DFT results

| compound | space group | case | experiment | method | remark | result |
|---|---|---|---|---|---|---|
| Mg2CdTe3 | Cc, #9 | temperature: 300, mass of: Cd, mass: 24.3 | - | Boltzmann equation in r²SCAN+rVV10, with Cd's mass set to 24.3 | - | four-phonon contribution to the total scattering rate of heat-carrying phonons at 300 K with one element's mass modified (BTE, r2SCAN) 20.8 %; phonon MFP at 50% κL accumulation at 300 K from the r2SCAN BTE with the atomic mass of one element modified 191.9 nm; κL along a at 300 K (BTE, r2SCAN, one element's mass modified) 8.96 W m⁻¹ K⁻¹; b-direction κph at 300 K from the Peierls–Boltzmann equation at the r²SCAN level, with one element assigned a different atomic mass 8.82 W m⁻¹ K⁻¹; phonon thermal conductivity in the c direction at 300 K from the BTE with r2SCAN force constants and one element assigned a different mass 9.08 W m⁻¹ K⁻¹ |
| RuAl3 | P4_2/mnm, #136 | - | - | Boltzmann equation in the hybrid HSE06 | - | relative coherence contribution to the lattice thermal conductivity at 300 K (BTE, HSE06) 3.11 %; max-to-min anisotropy ratio of the phonon thermal conductivity at 300 K from HSE06 BTE calculations 1.29; lowest principal lattice thermal conductivity (LTC) at 300 K from an HSE06 phonon BTE calculation 7.50 W m⁻¹ K⁻¹; mean relative phonon linewidth at 300 K (HSE06) 1.2 %; directionally averaged HSE06 κL at 300 K 8.93 W m⁻¹ K⁻¹ |
| BaIn2Te2S2 | Cccm, #66 | - | - | AMSET without the carriers' screening of phonons (r²SCAN's bands fitted to HSE06's, with spin-orbit coupling) | - | AMSET-calculated electron mobility μe at 600 K 8 cm²/(V s); peak n-type thermoelectric power factor S²σ at 600 K from AMSET 6.4 μW/(cm K²); AMSET thermopower at n = 10¹⁹ cm⁻³ and T = 600 K -403 μV/K; maximum n-type thermoelectric figure of merit at 600 K for an assumed κL 0.29; electron mobility μe at 600 K along the second-highest-mobility axis (AMSET) 9 cm²/(V s); electron POP scattering rate at 600 K (undoped crystal) 326.1 per ps |
| Ba4GaTaO8 | Cmmm, #65 | - | - | hybrid DFT (HSE06) | - | calculated electronic band gap 4.9 eV |
| Gd6IrO12 | R-3 | - | - | DFT (r2SCAN) | - | phonon mean-free-path at a normalised accumulated thermal conductivity of 0.5 at 300 K (Peierls–Boltzmann equation, r²SCAN) 50.1 nm; four-phonon scattering rate of heat-carrying phonons normalized to their total rate at 300 K (Boltzmann equation, r2SCAN functional) 7.9 % |
| HfZrN2 | R-3m, #166 | - | - | DFT (r2SCAN) | - | calculated density 10.44 g cm⁻³; ΔE vs. competing phases 50 meV/atom; cohesive energy Ec 7.33 eV/atom; total DOS at the Fermi energy 0.31 per eV per atom |
| ilmenite-type LiAsO3 | - | - | LiAsO3 (C2/c): density = 3.66 g/cm³ (single crystal, pycnometry) | HSE06+D3 | - | calculated minimum vertical gap between the valence and conduction bands 6.48 eV; calculated band gap with SOC 6.26 eV; calculated density 4.74 g cm⁻³; ΔE vs. competing phases -59 meV/atom |
| HgGeTeO6 | P312, #149 | - | - | DFT (r2SCAN) | - | lattice thermal conductivity along the most conductive direction at 300 K (BTE, r2SCAN) 7.69 W m⁻¹ K⁻¹; lattice thermal conductivity enhancement on isotopic purification at 300 K (r2SCAN) 1.53 % |
| K2ZrO3 | Pnma, #62 | - | - | Meep, on r²SCAN with the gap of HSE06 | - | flat-lens zone efficiency at λ = 365 nm 36.4 % |
| Ca4Os6O19 | I23, #197 | - | - | DFT (r2SCAN) | without spin-orbit coupling | calculated electronic band gap 0.1 eV |
| Bi2Ge3O9 | P6_3/m, #176 | - | - | the Bethe-Salpeter equation for an X-ray absorption spectrum (on r²SCAN's bands) | at one of O's 2 sites | O K-edge XANES first-peak cross section (BSE) 2.30 Mb |
| Ag3SnTe3 | P2_1/c, #14 | (011)-oriented surface | - | DFT (r2SCAN) | perhaps lowered by a distortion | surface energy γ 0.2 J/m² |
| NdCoSi | P4/nmm | no spin | - | DFT (r2SCAN) | - | mean atomic volume 20 A^3/atom |
| NdCuSb2 | P4/nmm | - | - | Meep, on r²SCAN | - | WGP ER (λ = 365 nm) 33.4 dB; transmission of the wire grid at 365 nm 66 % |
| ZrTe4 | P4/mcc | - | - | Boltzmann equation in r²SCAN | without scattering by electrons; metallic, and in good metals electrons carry most of the heat; the lattice part leaves out scattering by electrons, so may be too high | κe at 300 K (Wiedemann–Franz, r2SCAN) 8.10 W m⁻¹ K⁻¹; anisotropy factor κ_lat(max)/κ_lat(min) at T = 300 K from the BTE with the r2SCAN meta-GGA 1.62; worst-direction phonon thermal conductivity kph at 300 K (Boltzmann transport, r2SCAN) 3.28 W m⁻¹ K⁻¹; r²SCAN-calculated mean κph at 300 K 3.96 W m⁻¹ K⁻¹ |
| ZnBe3Te4 | P-43m, #215 | - | - | TASK | - | calculated direct–fundamental bandgap difference (TASK) 0.00 eV |
| Sr4PtO6 | R-3c, #167 | - | - | DFT (r2SCAN) | - | lattice thermal conductivity along the most conductive direction at 300 K (BTE, r2SCAN) 4.20 W m⁻¹ K⁻¹ |
| Cu2ZnSiTeS3 | Cm | - | - | DD-r²SCANH with spin-orbit coupling | - | calculated electronic band gap 2.0 eV |
| Ga2SiS | I-42d, #122 | temperature: 900, bands: hse06, carriers: holes, doping: 19 | - | perturbation theory (r²SCAN) | - | electronic dielectric constant supplied to AMSET 10.2 |
| Y3GaS6 | Cmc2_1, #36 | (110)-oriented surface | - | r²SCAN+rVV10 | - | surface energy γ 0.8 J/m² |
| BaZnGeSe4 | Ama2, #40 | - | density = 4.897 g/cm³ (orthorhombic, from X-ray cell) | DFT (r2SCAN) | - | calculated density 4.78 g cm⁻³; ΔE vs. competing phases -3 meV/atom; cohesive energy Ec 3.62 eV/atom |
| brownmillerite Sr2In2O5 | - | - | - | an optimally tuned hybrid with spin-orbit coupling | - | calculated electronic band gap 3.0 eV |
| Zn3MnS4 | P3m1, #156 | - | - | DFT (r2SCAN) | - | elastic shear modulus 30 GPa; E 78 GPa |
| Al6Ge5 | R-3c, #167 | - | - | Boltzmann equation in r²SCAN | - | proportion of κL due to wave-like phonon tunnelling at 300 K (Boltzmann equation, r2SCAN) 4.26 %; anisotropy factor κ_lat(max)/κ_lat(min) at T = 300 K from the BTE with the r2SCAN meta-GGA 1.13; worst-direction phonon thermal conductivity kph at 300 K (Boltzmann transport, r2SCAN) 6.21 W m⁻¹ K⁻¹; mean relative spectral width of the phonon modes at 300 K from Boltzmann transport theory at the r²SCAN level 1.93 %; r²SCAN-calculated mean κph at 300 K 6.48 W m⁻¹ K⁻¹ |